compound  case  method  remark  ionization energy [eV]
Sb1 Sc1 Te3  ultrathin sheet, parallel bilayer, Te-on-Sb stacking  HSE06  doubtful: the step to a band edge, which was taken from another method's bands, may not hold here  3.65